Computed values

Task: estimate the GGA-PBE result for Hf2FeIr5B2 (space group P4/mbm).
Answer: energy of formation -0.69 eV per atom

Q: What does PBE+D3(BJ) give for Ag2HgGe (space group F-43m)?
A: The energy of formation is 0.20 eV per atom.

Q: What does r²SCAN give for OsFeNi6 (space group C2/m) (remark: doubtful: it includes the strain energy of another functional's geometry)?
A: The energy of formation is 0.04 eV per atom.

Q: What does PBE+rVV10L give for Cd2WGeO6 (space group R3) (remark: doubtful: it includes the strain energy of another functional's geometry)?
A: The energy of formation is -1.52 eV per atom.

Q: What does PW91 give for SrPbHf2O6 (space group Amm2) (remark: doubtful: it includes the strain energy of another functional's geometry)?
A: The energy of formation is -3.07 eV per atom.

Q: What does GGA-PBEsol give for LiInSe2 (space group P-4m2)?
A: The energy of formation is -0.83 eV per atom.

Task: estimate the LDA result for AlAsO4 (space group I-4).
Answer: energy of formation -2.09 eV per atom
As measured, AlAsO4 (P3121) has a formation enthalpy of -1431.1 kJ/mol, or -2.4721 eV/atom (298.15 K).

Task: estimate the GGA-PBE result for Pr2Mn3Ge2 (space group Pmma).
Answer: energy of formation -0.26 eV per atom

Q: What does rVV10 give for PbZrO3 (space group P4mm) (remark: doubtful: it includes the strain energy of another functional's geometry)?
A: The energy of formation is -2.70 eV per atom.

Task: estimate the LDA result for AgNiAsCl (space group R3m).
Answer: energy of formation -0.19 eV per atom

Q: What does PBE+D3(BJ) give for PbSi5N8 (space group I-4) (remark: doubtful: it includes the strain energy of another functional's geometry)?
A: The energy of formation is -0.66 eV per atom.

Task: estimate the GGA-PBE result for SnSe (space group F-43m).
Answer: energy of formation -0.20 eV per atom
Measurements on SnSe (Pnma) find a formation enthalpy of -88.7 kJ/mol (298.15 K).

Q: What does r²SCAN give for InPO4 (space group I4_1/amd) (remark: doubtful: it includes the strain energy of another functional's geometry)?
A: The energy of formation is -2.26 eV per atom.

Task: estimate the PBE+D3(BJ) result for TiW2MoS8 (space group Pmm2).
Answer: energy of formation -1.01 eV per atom

Q: What does SCAN give for MoO2 (space group P-3m1) (remark: doubtful: it includes the strain energy of another functional's geometry)?
A: The energy of formation is -1.71 eV per atom.
When MoO2 (P21/c) is measured, the formation enthalpy is -140 kcal/mol (298 K).

Task: estimate the optB86b-vdW result for VWS4 (space group Cm) (remark: doubtful: it includes the strain energy of another functional's geometry).
Answer: energy of formation -1.01 eV per atom

Task: estimate the revPBE+D3(BJ) result for CdCu5O6 (space group Cm) (remark: doubtful: it includes the strain energy of another functional's geometry).
Answer: energy of formation -0.28 eV per atom

Task: estimate the GGA-PBEsol result for L12 Ni3Ga.
Answer: energy of formation -0.32 eV per atom

Task: estimate the PBE+U result for MnZrSiO5 (space group P-1).
Answer: energy of formation -3.19 eV per atom

Q: What does revPBE give for NaLiMg2Pd2H6 (space group P-3m1)?
A: The energy of formation is -0.11 eV per atom.

Q: What does BLYP give for Hf3SnO8 (space group Amm2)?
A: The energy of formation is -3.17 eV per atom.

Q: What does GGA-PBE give for clinoenstatite (MgSiO3) (space group P2_1/c) (remark: doubtful: it includes the strain energy of another functional's geometry)?
A: The energy of formation is -2.82 eV per atom.
When it is measured, the formation enthalpy is -1547.8 kJ/mol (clinoenstatite, 298.15 K).

Q: What does r²SCAN give for VMoGe2Si2 (space group F222)?
A: The energy of formation is -0.19 eV per atom.

Q: What does GGA-PBE give for a two-dimensional crystal of YNbSe6?
A: The energy of formation is -0.88 eV per atom.

Task: estimate the PBE+D3(BJ) result for ZrTiSn2Te8 (space group P2/m).
Answer: energy of formation -0.41 eV per atom

Task: estimate the PET-OMAD-S (machine-learned potential) result for Sn4C3Ge (space group P3m1) (remark: doubtful: it includes the strain energy of another functional's geometry).
Answer: energy of formation 0.72 eV per atom

Task: estimate the SevenNet-0 (machine-learned potential) result for ScMn2AlAs (space group I4mm).
Answer: energy of formation -0.45 eV per atom

Task: estimate the GGA-PBEsol result for TaO4 (space group P4/mcc).
Answer: energy of formation -1.23 eV per atom

Task: estimate the rev-vdW-DF2 result for BaTiO3 (space group P6_3/mmc) (remark: doubtful: it includes the strain energy of another functional's geometry).
Answer: energy of formation -3.19 eV per atom
In experiments on BaTiO3 (P4mm), the formation enthalpy is -1659.8 kJ/mol (298 K).

Q: What does WC give for LiAlHf2O6 (space group P4/mmm) (remark: doubtful: it includes the strain energy of another functional's geometry)?
A: The energy of formation is -2.35 eV per atom.

Q: What does PET-OMat-S (machine-learned potential) give for Hf2ZrCN2 (space group I4/mmm)?
A: The energy of formation is -1.56 eV per atom.

Task: estimate the GGA-PBE result for CsKPdBr4 (space group Pmmm).
Answer: energy of formation -1.29 eV per atom